r2SCAN run on YMo2Si2C in #123 finished: plasma energy = 3.94 eV, root mean square (RMS) electron velocity on the Fermi surface = 4.44 ×10⁵ m/s, ρ·λ = 14.8 ×10⁻¹⁶ Ω m², smallest principal plasma frequency = 3.76 eV, maximum Drude plasma frequency = 4.03 eV, resistivity–mean free path product along the best axis = 14.5 ×10⁻¹⁶ Ω m²
r2SCAN+rVV10 run on In2AmTe4 in Cccm finished: NN In–Te separation = 2.79 Å, NN Am–Te separation = 3.40 Å